DFT results

formula & space group & system & theory & remark & result \\
\hline
Ag$_6$Al & - & (101) thin film, around 9 Å thick, {771} surface in the parent cubic setting, substitutional Au on the outermost Ag sites & HISS & doubtful & density of states within about 0.2 eV of the Fermi energy 0.258 states/eV per atom \\
Y$_4$ScAs$_5$ & No. 87 & (0 0 1) slab, thickness t = 8.5 Å & HLE17 & - & density of states within about 0.2 eV of the Fermi energy 0.031 states/eV per atom \\
Ba$_2$TaAs$_3$ & No. 63 & (1 0 0) slab, thickness t = 12.8 Å & SG4 & doubtful & density of states within about 0.2 eV of the Fermi energy 0.301 states/eV per atom \\
MgZnGa & No. 187 & - & HSEsol & - & density of states within about 0.2 eV of the Fermi energy 0.285 states/eV per atom; average band velocity magnitude at E$_F$ 12.08 10⁵ m/s \\
Ru$_2$CoAl$_3$ & No. 123 & (1 0 1) slab, thickness t = 8.4 Å & mTASK & doubtful: the cells may be in different spin or electronic states, so their differences needn't come from the stated change & density of states within about 0.2 eV of the Fermi energy 0.499 states/eV per atom \\
FeRhAl2 & P4/mmm & (110) surface, 8.2 Å film & r2SCAN meta-GGA & - & density of states within about 0.2 eV of the Fermi energy 0.432 states/eV per atom; DOS spin polarization near E$_F$ -0.15 %; largest atomic spin magnetic moment 2.568 μB \\
Zr$_2$PtGe & No. 11 & - & GGA-PBEsol & - & density of states within about 0.2 eV of the Fermi energy 0.783 states/eV per atom; polycrystalline shear modulus in the Voigt-Reuss-Hill approximation 65.20 GPa; isotropic Young's modulus in the Voigt–Reuss–Hill (VRH) scheme 171.3 GPa; Poisson's ratio ν$_H$ in the Hill approximation 0.314; polycrystalline P-wave velocity 4.933 km s⁻¹; polycrystalline transverse sound velocity 2.568 km s⁻¹ \\
Ta$_3$W$_2$Mo$_3$ & No. 71 & (1 0 0) slab, thickness t = 8.0 Å & HSE06 hybrid DFT & - & density of states within about 0.2 eV of the Fermi energy 0.641 states/eV per atom \\
PdNiAu$_6$ & No. 139 & (1 0 0) slab, thickness t = 8.1 Å & HSE06 hybrid DFT & doubtful & density of states within about 0.2 eV of the Fermi energy 0.265 states/eV per atom \\
BaIn & Cmcm & (001) surface, 8.2 Å film & mTASK & - & density of states within about 0.2 eV of the Fermi energy 0.466 states/eV per atom \\
FeAs4 & C2/m & (001) surface, 9.3 Å film & HSE12s & - & density of states within about 0.2 eV of the Fermi energy 0.350 states/eV per atom \\
Nb$_6$WRh & No. 139 & - & HSE06 hybrid DFT & - & density of states within about 0.2 eV of the Fermi energy 0.510 states/eV per atom \\